CaF2-type NiSi2, (110) facet, thickness t = 7.7 Å by LDA (remark: doubtful: it includes the strain energy of another functional's geometry) => specific surface energy 1.52 J m⁻²
CsCl-type AgY, (110) facet, thickness t = 12.7 Å by PBEsol => specific surface energy 1.12 J m⁻²
tetragonal LaCuOSe (space group P4/nmm, tetragonal), (100) facet, thickness t = 6.0 Å by PBEsol => specific surface energy 0.85 J m⁻²
CsLiCrO4 (space group F-43m), (110) surface, 11.6 Å film by PET-OMAD-S (machine-learned potential) => specific surface energy 0.24 J m⁻²
monoclinic HfTi2 (space group C2/m, monoclinic), (100) facet, thickness t = 21.2 Å by PBE => specific surface energy 2.06 J m⁻²
rhombohedral InCu3O2 (space group R-3m, rhombohedral), (0001) facet, thickness t = 13.0 Å by PBEsol => specific surface energy 0.09 J m⁻²
monoclinic ordered Al0.75In0.25P0.5Sb0.5 (space group Cm, monoclinic), (010) facet, thickness t = 6.3 Å by PBE => specific surface energy 0.60 J m⁻²
cubic ZrPtGe (space group F-43m, cubic), (110) facet, thickness t = 8.7 Å by PET-OMat-S (machine-learned potential) => specific surface energy 1.76 J m⁻²
tetragonal LiInO2 (space group I4_1/amd, tetragonal), (110) facet, thickness t = 9.2 Å by SevenNet-l3i5 (machine-learned potential) => specific surface energy 1.30 J m⁻²
trigonal ordered HgSe0.5Te0.5 (space group P3m1, trigonal), (11-20) facet, thickness t = 8.9 Å by r2SCAN+SOC (remark: doubtful: it includes the strain energy of another functional's geometry) => specific surface energy 0.10 J m⁻²
Hf3C2N (space group Immm), (010) surface, 6.8 Å film by SevenNet-0 (machine-learned potential) => specific surface energy 1.59 J m⁻²
rhombohedral TaSiC2 (space group R3m, rhombohedral), (11-20) facet, thickness t = 4.8 Å by PBE => specific surface energy 1.87 J m⁻²
Mg2AsI (space group R3m), (11-20) surface, 4.5 Å film by PW91 (remark: doubtful: it includes the strain energy of another functional's geometry) => specific surface energy 0.26 J m⁻²
hexagonal Mn3Ir (space group P6_3/mmc, hexagonal), (0001) facet, thickness t = 4.0 Å by PBE (remark: doubtful) => specific surface energy 2.56 J m⁻²
cubic InAs (space group Pa-3, cubic), (001) facet, thickness t = 11.1 Å by WC (remark: doubtful: it includes the strain energy of another functional's geometry) => specific surface energy 0.48 J m⁻²; vs measured: InAs (F-43m): surface energy 0.43 J/m² (single crystal, (110) face, indentation)
monoclinic Sb2SSeTe (space group P2_1/m, monoclinic), (010) facet, thickness t = 4.1 Å by rVV10 (remark: doubtful: it includes the strain energy of another functional's geometry) => specific surface energy 0.27 J m⁻²
LuAuGe (space group P63mc), (11-20) surface, 8.9 Å film by PBE => specific surface energy 1.21 J m⁻²
FeB-type TiSi (space group Pnma, orthorhombic), (100) facet, thickness t = 9.7 Å by PET-OMat-S (machine-learned potential) => specific surface energy 2.28 J m⁻²
orthorhombic tridymite (SiO2) (space group C222_1, orthorhombic), (110) facet, thickness t = 13.2 Å by PBE+D3(BJ) (remark: doubtful: it includes the strain energy of another functional's geometry) => specific surface energy 1.85 J m⁻²; vs measured: SiO2 (phase not stated): mean surface energy 0.287 J/m² (surface free energy in vacuo)
MgCdZnTe3 (space group P3m1), (11-20) surface, 4.5 Å film by PBEsol+D3 (remark: doubtful: it includes the strain energy of another functional's geometry) => specific surface energy 0.43 J m⁻²
L12 Cu3Au (space group Pm-3m), (111) surface, 8.6 Å film by EAM (force field) => specific surface energy 1.31 J m⁻²
hexagonal MgIn5 (space group P-62m, hexagonal), (10-10) facet, thickness t = 20.2 Å by PBE => specific surface energy 0.35 J m⁻²
monoclinic RuCoGeSi (space group P2_1, monoclinic), (100) facet, thickness t = 9.3 Å by PBE (remark: doubtful: it includes the strain energy of another functional's geometry) => specific surface energy 1.52 J m⁻²
Zr2Ti2VN5 (space group Imm2), (010) surface, 6.5 Å film by PBEsol => specific surface energy 1.43 J m⁻²
cubic BSb, (110) facet, thickness t = 7.4 Å by r2SCAN+D3(BJ) => specific surface energy 1.50 J m⁻²
CoNiSi4 (space group R-3m), (11-20) surface, 5.7 Å film by PBE (remark: doubtful: it includes the strain energy of another functional's geometry) => specific surface energy 1.59 J m⁻²
orthorhombic VWC (space group Pmn2_1, orthorhombic), (100) facet, thickness t = 7.4 Å by PBE => specific surface energy 3.45 J m⁻²
orthorhombic BaSi (space group Cmcm, orthorhombic), (001) facet, thickness t = 10.2 Å by rSCAN (remark: doubtful: it includes the strain energy of another functional's geometry) => specific surface energy 0.52 J m⁻²
rhombohedral ordered CdSe0.2Te0.8 (space group R3m, rhombohedral), (11-20) facet, thickness t = 6.9 Å by PBE => specific surface energy 0.22 J m⁻²
Zr3CN (space group R-3), (0001) surface, 21.1 Å film by PBEsol => specific surface energy 2.98 J m⁻²
In2Sb2SeTe5 (space group Cm), (010) surface, 4.3 Å film by PBE => specific surface energy 0.07 J m⁻²
orthorhombic FeNiB2 (space group Pmn2_1, orthorhombic), (100) facet, thickness t = 6.1 Å by PET-MAD-S 1.6 (machine-learned potential) => specific surface energy 3.07 J m⁻²